Computed values

An atomically thin sheet of tungsten molybdenum selenide WMoSe₄ was studied in PBE, where its average nearest-neighbor distance equals 2.543 Å, its geometric thickness (center to center of the outermost atoms) equals 3.348 Å, its length of lattice vector a equals 3.320 Å, its unit-cell edge length b equals 5.752 Å and its mean distance d_avg of the 3 nearest atoms from the Se site equals 2.545 Å. trigonal Ge₄TeS₃Se₄ (space group P3m1) was studied in PBE (remark: doubtful: it includes the strain energy of another functional's geometry), where its enthalpy of formation equals -0.08 eV per atom. Within r2SCAN, MnTe (space group Cmc21) is found to have a magnetic moment per atom of 0.00 μB/atom. monoclinic YInGa₂Al₂As₆ (space group Cm) was studied in HSE06@PBE, where its calculated bandgap energy equals 1.30 eV.